Computed values

triclinic Mg6SO3Se2 in P1, No. 1, +3% (100) biaxial strain
functional: DFT-PBEsol
min. optical phonon freq. at Γ (imag. as negative): 69.25 cm^-1
⟨ε∞⟩: 4.575
long-wavelength index of refraction (isotropic average): 2.139

tetragonal ordered In0.2Ga0.8Bi in I-4m2, No. 119
functional: SevenNet-l3i5 (machine-learned potential)
single-crystal elastic constant C44: 14.13 GPa
Poisson's ratio (Hill): 0.354
isotropic aggregate VP: 2.718 km/s
aggregate shear-wave velocity VS: 1.293 km/s
Debye temperature ΘD from the average sound velocity: 132.7 K